When the (10-10) facet of hexagonal GaAl2C (No. 194) (d_slab = 5.3 Å) is calculated with PBEsol, the surface energy is 1.39 J/m2.

We ran HSE06 on the (100) facet of monoclinic TaV5C4 (No. 12) (d_slab = 6.1 Å) (remark: doubtful: it includes the strain energy of another functional's geometry) and found that its surface energy is 2.56 J/m2.

When the (11-20) facet of rhombohedral InGa4NAs4 (No. 160) (d_slab = 3.9 Å) is calculated with r²SCAN+D3(BJ), the surface energy is 0.66 J/m2.

We ran SG4 on the (10-10) facet of hexagonal Nb2V3Al (No. 194) (d_slab = 8.4 Å) (remark: doubtful: it includes the strain energy of another functional's geometry) and found that its surface energy is 2.84 J/m2.

When the (110) facet of γ-BeCu (d_slab = 9.4 Å) is calculated with PET-OMAD-S (machine-learned potential), the surface energy is 1.87 J/m2.

When the (100) facet of orthorhombic ZrNi5B2 (No. 71) (d_slab = 5.1 Å) is calculated with PET-OMat-S (machine-learned potential), the surface energy is 2.34 J/m2.

We ran PET-OMat-S (machine-learned potential) on the (11-20) facet of hexagonal Sc4SnBiN2 (No. 187) (d_slab = 8.3 Å) and found that its surface energy is 1.05 J/m2.

When the (010) surface of Ga5PAs3Sb (Imm2) (6.1 Å film) is calculated with SCAN+rVV10 (remark: doubtful: it includes the strain energy of another functional's geometry), the surface energy is 0.83 J/m2.

When the (10-10) facet of trigonal Ti3TaNb2Ru6 (No. 164) (d_slab = 7.6 Å) is calculated with r2SCAN, the surface energy is 2.55 J/m2.

When the (100) facet of monoclinic Hf2CoSn (No. 11) (d_slab = 16.3 Å) is calculated with optB88-vdW (remark: doubtful: it includes the strain energy of another functional's geometry), the surface energy is 1.43 J/m2.

When the (100) facet of monoclinic Ti2IrO5 (No. 12) (d_slab = 9.6 Å) is calculated with r2SCAN, the surface energy is 0.63 J/m2.

When the (110) facet of tetragonal Ta4NbW (No. 123) (d_slab = 6.9 Å) is calculated with LDA (remark: doubtful: it includes the strain energy of another functional's geometry), the surface energy is 2.81 J/m2.

When the (100) facet of tetragonal CdHg4S2Se3 (No. 119) (d_slab = 8.5 Å) is calculated with PET-OMat-S (machine-learned potential), the surface energy is 0.15 J/m2.

When the (110) facet of tetragonal Ti4AgAl5 (No. 123) (d_slab = 4.0 Å) is calculated with r2SCAN, the surface energy is 1.66 J/m2.

We ran WC on the (100) facet of tetragonal Pd8Au (No. 139) (d_slab = 16.5 Å) (remark: doubtful: it includes the strain energy of another functional's geometry) and found that its surface energy is 2.00 J/m2.

When the (110) surface of Pt3Ag2 (I4/mmm) (5.9 Å film) is calculated with PBEsol, the surface energy is 1.81 J/m2.

We ran r2SCAN on the (110) facet of orthorhombic Ti3GaO (No. 63) (d_slab = 8.9 Å) and found that its surface energy is 2.15 J/m2.

We ran r2SCAN on the (110) facet of inverse Heusler Mn2FeGa (No. 216) (d_slab = 6.0 Å) (remark: doubtful: it includes the strain energy of another functional's geometry) and found that its surface energy is 1.77 J/m2.

We ran HSE06 on the (110) facet of tetragonal IrCo2Al (No. 123) (d_slab = 3.7 Å) (remark: doubtful: it includes the strain energy of another functional's geometry) and found that its surface energy is 0.79 J/m2.

We ran PBEsol on the (100) facet of orthorhombic W5Ag3 (No. 71) (d_slab = 6.7 Å) (remark: doubtful: the cells may differ in a second way, such as a distortion that only some of them made, so their differences needn't come from the stated change) and found that its surface energy is 2.10 J/m2.

When the (010) facet of monoclinic AgSbTe2 (No. 12) (d_slab = 4.3 Å) is calculated with r2SCAN, the surface energy is 0.21 J/m2.

We ran PET-OMat-S (machine-learned potential) on the (11-20) facet of rhombohedral Ti3CrN4 (No. 166) (d_slab = 7.4 Å) and found that its surface energy is 2.42 J/m2.

When the (11-20) facet of trigonal RuRh2 (No. 164) (d_slab = 6.7 Å) is calculated with HSE06 (remark: doubtful: it includes the strain energy of another functional's geometry), the surface energy is 2.73 J/m2.

When the (100) facet of tetragonal ordered Ba0.5Ca0.5 (No. 129) (d_slab = 14.0 Å) is calculated with LDA (remark: doubtful: it includes the strain energy of another functional's geometry), the surface energy is 0.47 J/m2.